Calculated properties

## MgZn2O3 [Imm2]
PBEsol results
longest center-to-vertex distance in the Mg coordination polyhedron: 1.970 Å

## MgPbZnS3 [Imm2], external pressure of 2 GPa
PBE results
longest center-to-vertex distance in the Mg coordination polyhedron: 2.836 Å
volume change: -3.063 %